According to one-shot HSE06 on r2SCAN+rVV10 orbitals and geometries, a freestanding HfO2 membrane with (110) faces and 8 cation layers, derived from the cubic Fm-3m polymorph (after adsorption of 3 H2O per 36 Å² on each of the two surfaces) (remark: the same calculation in r2SCAN+rVV10 missed its lab check; the film left that phase as it relaxed, and what it became depends on the search; rough, as the bare film leaves this phase) has an energy change from the bare film (per H2O taken up, negative if favorable) of -1.468 eV.

At the r2SCAN+rVV10 level, an unsupported (001) nanosheet comprising 8 cationic layers of orthorhombic Pca21-ZrO2 (c-axis polarization, per 27 Å² cell: 1 extra F⁻ on the positive side, 1 F in place of O on the negative side) (remark: not checked against measurements; rough, as the bare film leaves this phase) shows an energy change from the bare film (per pair of charges put on the faces, taking up HF and giving off H2O, negative if favorable) of -2.115 eV.

According to HSE06 on r2SCAN+rVV10 geometries, a free-standing (011) film of 8 cation layers cut from polar orthorhombic (Pca21) Hf0.5Zr0.5O2 (polar axis c, Hf and Zr in alternate planes, with 1 × (O replaced by N on the positive face and O replaced by F on the negative face) per 37 Å² cell) (remark: not checked against measurements; rough, as the bare film leaves this phase) has an energy change from the bare film (per pair of charges put on the faces, taking up HF and NH3 and giving off H2O, negative if favorable) of 1.861 eV.